Q: What does HSEsol give for a germanium-on-silicon substitution (GeSi) in Cr₂Y₂CSi₂ (C2/m, No. 12) (on 1 of 8 sublattice sites)?
A: The near-Fermi-level density of states (DOS, window half-width ≈ 0.4 eV) is 0.267 states/eV per atom.

Q: What does r2SCAN+D3(BJ)-ATM give for B1 scandium monosulfide?
A: The near-Fermi-level density of states (DOS, window half-width ≈ 0.4 eV) is 0.494 states/eV per atom.

Task: estimate the HISS result for a rhenium-on-molybdenum substitution (Re(Mo)) in MoW₃V₃ (P-1, No. 2) (on 1 of 4 sublattice sites).
Answer: near-Fermi-level density of states (DOS, window half-width ≈ 0.4 eV) 0.556 states/eV per atom

Q: What does DFT-r2SCAN give for Bi₂ZnZr₆ (P-62m, No. 189)?
A: The near-Fermi-level density of states (DOS, window half-width ≈ 0.4 eV) is 0.606 states/eV per atom.

Q: What does DFT-r2SCAN give for La₃P₂S (P-3m1, No. 164) (remark: doubtful)?
A: The near-Fermi-level density of states (DOS, window half-width ≈ 0.4 eV) is 0.329 states/eV per atom.

Task: estimate the DFT-PBEsol result for Fe₃Mn (P4/mmm, No. 123).
Answer: near-Fermi-level density of states (DOS, window half-width ≈ 0.4 eV) 1.091 states/eV per atom, spin polarisation near the Fermi level 40.27 % and maximum local spin moment 2.294 μB

Q: What does DFT-PBEsol give for a titanium-on-copper substitution (TiCu) in theta-CuAl₂ (25% Ti doping)?
A: The near-Fermi-level density of states (DOS, window half-width ≈ 0.4 eV) is 0.444 states/eV per atom.

Q: What does DFT-r2SCAN give for a neutral germanium vacancy defect (VGe) (next to 3 Ge and 6 Sc) in Sc₃Ge₄ (Cmcm, No. 63) (42-site supercell)?
A: The near-Fermi-level density of states (DOS, window half-width ≈ 0.4 eV) is 0.397 states/eV per atom.

Q: What does HSEsol give for SnGe₃Si (R3m, No. 160)?
A: The near-Fermi-level density of states (DOS, window half-width ≈ 0.4 eV) is 0.024 states/eV per atom.

Q: What does optB88-vdW give for Sn₂Si₅C (Pm, No. 6)?
A: The near-Fermi-level density of states (DOS, window half-width ≈ 0.4 eV) is 0.223 states/eV per atom.

Task: estimate the DFT (LDA) result for Pt2Si3 (P63/mmc).
Answer: near-Fermi-level density of states (DOS, window half-width ≈ 0.4 eV) 0.282 states/eV per atom

Q: What does DFT-PBEsol give for Ag substituting for Ni (site 2 of 2) in MgNi2AsO6 (R3) (1 in 8)?
A: The near-Fermi-level density of states (DOS, window half-width ≈ 0.4 eV) is 0.312 states/eV per atom, the spin polarisation near the Fermi level is 44.53 %, the total spin moment per cell is 9 μB and the maximum local spin moment is 1.159 μB.

Task: estimate the DFT-r2SCAN result for CoRu (P3m1, No. 156).
Answer: near-Fermi-level density of states (DOS, window half-width ≈ 0.4 eV) 0.986 states/eV per atom, spin polarisation near the Fermi level -18.73 % and maximum local spin moment 1.920 μB

Task: estimate the optB86b-vdW result for a selenium-on-sulfur substitution (SeS) (site 7 of 10) in MoNbTa₃S₁₀ (Cm, No. 8) (on 1 of 30 sublattice sites) (remark: doubtful: the average over energy may be far from the value at the Fermi level itself, and can even change the other way).
Answer: near-Fermi-level density of states (DOS, window half-width ≈ 0.4 eV) 0.538 states/eV per atom

Q: What does DFT-r2SCAN give for Nb₄TaN₅ (Cm, No. 8) (remark: doubtful: the average over energy may be far from the value at the Fermi level itself, and can even change the other way)?
A: The near-Fermi-level density of states (DOS, window half-width ≈ 0.4 eV) is 0.110 states/eV per atom.

Task: estimate the optB88-vdW result for a neutral Zn interstitial in BaSrZn2SiSn (P3m1) (24-atom cell).
Answer: near-Fermi-level density of states (DOS, window half-width ≈ 0.4 eV) 0.349 states/eV per atom

Q: What does DFT-PBEsol give for a neutral titanium vacancy defect (VTi) (8-fold site) in Co₅Ti₃B₂ (P4/mbm, No. 127) (40-site supercell)?
A: The near-Fermi-level density of states (DOS, window half-width ≈ 0.4 eV) is 0.617 states/eV per atom.

Task: estimate the DFT-r2SCAN result for neutral titanium on the tungsten site (TiW) in WTiHfGe₆ (P2, No. 3) (36-site supercell).
Answer: near-Fermi-level density of states (DOS, window half-width ≈ 0.4 eV) 0.304 states/eV per atom

Q: What does DFT-r2SCAN give for Pd₅PtGeSi₂ (Amm2, No. 38)?
A: The near-Fermi-level density of states (DOS, window half-width ≈ 0.4 eV) is 0.215 states/eV per atom.

Task: estimate the DFT-r2SCAN result for neutral germanium on the tantalum site (GeTa) in AlTa₆Ge (Pm-3, No. 200) (32-site supercell).
Answer: near-Fermi-level density of states (DOS, window half-width ≈ 0.4 eV) 0.807 states/eV per atom

Q: What does r2SCAN+rVV10 give for CoZr₅Sb₃ (P6₃/mcm, No. 193)?
A: The near-Fermi-level density of states (DOS, window half-width ≈ 0.4 eV) is 0.651 states/eV per atom.

Q: What does DFT-r2SCAN give for neutral indium on the magnesium site (InMg) (site 2 of 2) in In₆Mg₆Sr (C2/m, No. 12) (26-site supercell)?
A: The near-Fermi-level density of states (DOS, window half-width ≈ 0.4 eV) is 0.350 states/eV per atom.

Q: What does DFT (LDA) give for Pt substituting for Co in Ta2CoSi2 (C2/m) (1 in 6)?
A: The near-Fermi-level density of states (DOS, window half-width ≈ 0.4 eV) is 0.487 states/eV per atom.

Q: What does OFR2 give for a neutral Nb vacancy (next to 4 C and 2 N) in TiNb3C2N2 (I4/mmm) (32-atom cell)?
A: The near-Fermi-level density of states (DOS, window half-width ≈ 0.4 eV) is 0.344 states/eV per atom.

Q: What does DFT-HSE06 give for Br substituting for S in ZrPS (C2/m) (1 in 10)?
A: The near-Fermi-level density of states (DOS, window half-width ≈ 0.4 eV) is 0.107 states/eV per atom.

Q: What does DFT-r2SCAN give for a hafnium-on-yttrium substitution (HfY) (14-fold site) in Ir₃Y₅ (P6₃/mcm, No. 193) (on 1 of 20 sublattice sites)?
A: The near-Fermi-level density of states (DOS, window half-width ≈ 0.4 eV) is 0.697 states/eV per atom.

Q: What does vdW-DF-cx give for a tin-on-gold substitution (SnAu) in Au₂Nb₃ (I4/mmm, No. 139) (on 1 of 10 sublattice sites)?
A: The near-Fermi-level density of states (DOS, window half-width ≈ 0.4 eV) is 0.618 states/eV per atom.

Task: estimate the AM05 result for an aluminum-on-zinc substitution (Al(Zn)) in ZnNi₂V (P4/mmm, No. 123) (on 1 of 8 sublattice sites).
Answer: near-Fermi-level density of states (DOS, window half-width ≈ 0.4 eV) 0.731 states/eV per atom

Task: estimate the DFT-r2SCAN result for Sc₄O (Pm-3m, No. 221).
Answer: near-Fermi-level density of states (DOS, window half-width ≈ 0.4 eV) 1.381 states/eV per atom

Task: estimate the DFT-PBEsol result for a neutral oxygen interstitial (Oᵢ) in Al₄NiCo₃ (P4/mmm, No. 123) (32-site supercell).
Answer: near-Fermi-level density of states (DOS, window half-width ≈ 0.4 eV) 0.512 states/eV per atom, total spin moment per cell 0.000 μB and maximum local spin moment 0.000 μB

Q: What does rev-vdW-DF2 give for neutral yttrium on the zinc site (YZn) in Zn₂IrY₈ (P-1, No. 2) (33-site supercell)?
A: The near-Fermi-level density of states (DOS, window half-width ≈ 0.4 eV) is 0.950 states/eV per atom.

Task: estimate the SOGGA result for neutral tellurium on the palladium site (TePd) (12-fold site) in a sheet of SnPd₅Te₂ (32-site supercell).
Answer: near-Fermi-level density of states (DOS, window half-width ≈ 0.4 eV) 0.589 states/eV per atom